Calculated properties

With PBEsol, we obtain for Pb4ZnTeSe4 (I4/m) a lowest Γ-point phonon frequency excluding acoustic modes (imaginary reported as negative) of -71.00 1/cm.
Calculations on Hf3Pd (P4/mmm) with HSE06 yield a lowest Γ-point phonon frequency excluding acoustic modes (imaginary reported as negative) of 90.20 1/cm.
With PBEsol, we obtain for CMo2N2Zr (P3m1) a lowest Γ-point phonon frequency excluding acoustic modes (imaginary reported as negative) of 103.2 1/cm.
Calculations on CrO2V (R-3m) (at the lattice parameters of VMoO2) with PBEsol yield a lowest Γ-point phonon frequency excluding acoustic modes (imaginary reported as negative) of 149.5 1/cm.
Calculations on F6GeHg (R-3) with HSE06 yield a lowest Γ-point phonon frequency excluding acoustic modes (imaginary reported as negative) of 84.97 1/cm.
With optB88-vdW, we obtain for ordered SrTe0.25Se0.75 (R-3m) a lowest Γ-point phonon frequency excluding acoustic modes (imaginary reported as negative) of 58.99 1/cm.
With r2SCAN, we obtain for tungsten diphosphide (Cmc21) (under biaxial strain of +1% in the (100) plane) a lowest Γ-point phonon frequency excluding acoustic modes (imaginary reported as negative) of 158.5 1/cm.
Calculations on CaZrHf2O7 (C2) (+2% biaxial strain in the (001) plane, other dimensions held) with r2SCAN yield a lowest Γ-point phonon frequency excluding acoustic modes (imaginary reported as negative) of 68.22 1/cm.